Calculations on Ti2SiN in P63/mmc with PET-MAD-S 1.6 (machine-learned potential) yield an elastic stiffness c44 of 150.4 GPa, a Poisson's ratio (Hill) of 0.244, an aggregate compressional wave velocity VP of 8.152 km s⁻¹, a S-wave velocity of the polycrystalline material of 4.742 km s⁻¹ and a ΘD (elastic) of 676.7 K.
With SevenNet-l3i5 (machine-learned potential), we obtain for CdPbBr6 in R-3 an elastic stiffness c44 of 8.66 GPa, a Poisson's ratio (Hill) of 0.312, an aggregate compressional wave velocity VP of 1.944 km s⁻¹, a S-wave velocity of the polycrystalline material of 1.017 km s⁻¹ and a ΘD (elastic) of 106.4 K.
Calculations on Lu4CS3 in I4/mmm with PET-OMAD-S (machine-learned potential) yield an elastic stiffness c44 of 38.02 GPa, a Poisson's ratio (Hill) of 0.276, an aggregate compressional wave velocity VP of 4.284 km s⁻¹, a S-wave velocity of the polycrystalline material of 2.383 km s⁻¹ and a ΘD (elastic) of 301.2 K.
Calculations on Co3IrSb4TeSe3 in R3 with PET-OMat-S (machine-learned potential) yield an elastic stiffness c44 of 73.38 GPa, a highest phonon frequency at q = 0 for the cell used in the calculation of 256.2 cm-1, a ΔH_mix relative to Ir4Sb4TeSe3 (R3) and Co4Sb4TeSe3 (R3) of -1.039 meV per atom, a Poisson's ratio (Hill) of 0.244, an aggregate compressional wave velocity VP of 4.750 km s⁻¹ and a S-wave velocity of the polycrystalline material of 2.765 km s⁻¹.